Within GGA-PBEsol, the band of the Si-Cl stretch of Cl bonded to Si (mixed with the motion of the slab's own bonds; one mode per cell) at the reacting site before the step Cl* + H* → HCl(g) (at neighbouring atoms of two dimers in one row (Si-Cl and Ge-H)) on (2×1)-reconstructed Si(001) with all other surface sites left bare (2.4 nm² surface cell) is found to have a mean length of the bonds involved in the stretch of 2.093 Å.

Within GGA-PBEsol, the band of the antisymmetric Si-O stretch of O bonded to Hf and two Si (the higher in wavenumber of 2 such; one mode per cell) at the reacting site after the step HfCl4 → HfCl3* + Cl* on bare α-quartz SiO2(0001), closed by siloxane bridges (1.4 nm² surface cell) (remark: the product may have lower forms) is found to have a mean length of the bonds involved in the stretch of 1.640 Å.